DFT results

We ran r²SCAN+rVV10 on cubic Ba3MgO in No. 221 and found that its D_calc is 4.35 g/cm³, its E_compound − E_competing phases is 51 meV/atom, its E_coh per atom is 3.43 eV per atom and its total DOS at the Fermi energy is 0.45 per eV per atom.
When LiCd24Be7Se32 in P-43m is calculated with r²SCAN+rVV10, the D_calc is 5.42 g/cm³, the E_compound − E_competing phases is 46 meV/atom, the E_coh per atom is 3.03 eV per atom and the total DOS at the Fermi energy is 0.25 per eV per atom.
We ran r2SCAN meta-GGA on tetragonal Pd3Cu3Ga2 in No. 115 and found that its D_calc is 10.07 g/cm³, its E_compound − E_competing phases is 32 meV/atom, its E_coh per atom is 4.09 eV per atom and its total DOS at the Fermi energy is 0.26 per eV per atom.
When orthorhombic Gd3GaO6 in No. 36 is calculated with r²SCAN+rVV10, the D_calc is 7.72 g/cm³, the E_compound − E_competing phases is -12 meV/atom and the E_coh per atom is 6.71 eV per atom.
When triclinic Be8CoAl8Si7N24 in No. 1 is calculated with r2SCAN meta-GGA, the D_calc is 3.34 g/cm³, the E_compound − E_competing phases is 87 meV/atom and the E_coh per atom is 5.72 eV per atom.
We ran r2SCAN meta-GGA on Sc2RuZn3 in R-3m and found that its D_calc is 6.63 g/cm³, its E_compound − E_competing phases is 6 meV/atom, its E_coh per atom is 3.59 eV per atom and its total DOS at the Fermi energy is 0.56 per eV per atom.
We ran r2SCAN meta-GGA on orthorhombic Cu2GeSeS2 in No. 44 and found that its D_calc is 4.91 g/cm³, its E_compound − E_competing phases is 2 meV/atom and its E_coh per atom is 3.73 eV per atom.
When orthorhombic NaNb2O4 in No. 57 is calculated with r2SCAN meta-GGA, the D_calc is 5.02 g/cm³, the E_compound − E_competing phases is 74 meV/atom, the E_coh per atom is 6.18 eV per atom and the total DOS at the Fermi energy is 0.11 per eV per atom.
When bcc titanium (spin polarisation off) is calculated with r2SCAN meta-GGA, the D_calc is 4.62 g/cm³, the E_coh per atom is 4.53 eV per atom and the total DOS at the Fermi energy is 2.13 per eV per atom. As measured, Ti (P63/mmc) has a cohesive energy of 112.6 kcal/mol. As measured, Ti (β, bcc, Im-3m) has a density of 4.32 g/cm³ (high-temperature phase, actual measurement temperature unclear).
When orthorhombic MgCd3S4 in No. 31 is calculated with r²SCAN+rVV10, the D_calc is 4.17 g/cm³, the E_compound − E_competing phases is 13 meV/atom and the E_coh per atom is 3.27 eV per atom.
When orthorhombic Ca5Ni17Ge8 in No. 38 is calculated with r2SCAN meta-GGA, the D_calc is 6.65 g/cm³, the E_compound − E_competing phases is -14 meV/atom, the E_coh per atom is 4.43 eV per atom and the total DOS at the Fermi energy is 0.54 per eV per atom.
When La3NiPt in P21/m is calculated with r2SCAN meta-GGA, the D_calc is 8.25 g/cm³, the E_compound − E_competing phases is 35 meV/atom, the E_coh per atom is 5.04 eV per atom and the total DOS at the Fermi energy is 0.73 per eV per atom.
When tetragonal GdPt2In5Sn2 in No. 119 is calculated with r2SCAN meta-GGA, the D_calc is 9.74 g/cm³, the E_compound − E_competing phases is 24 meV/atom, the E_coh per atom is 3.93 eV per atom and the total DOS at the Fermi energy is 0.42 per eV per atom.
When monoclinic MgGa2SnN4 in No. 7 is calculated with r2SCAN meta-GGA, the D_calc is 5.60 g/cm³, the E_compound − E_competing phases is 14 meV/atom and the E_coh per atom is 4.29 eV per atom.
We ran r2SCAN meta-GGA on U2Ru12Si7 in P-6 and found that its D_calc is 10.18 g/cm³, its E_compound − E_competing phases is 15 meV/atom, its E_coh per atom is 6.24 eV per atom and its total DOS at the Fermi energy is 0.79 per eV per atom.
When orthorhombic La2InSb in No. 63 is calculated with r2SCAN meta-GGA, the D_calc is 6.14 g/cm³, the E_compound − E_competing phases is 26 meV/atom, the E_coh per atom is 4.27 eV per atom and the total DOS at the Fermi energy is 0.44 per eV per atom.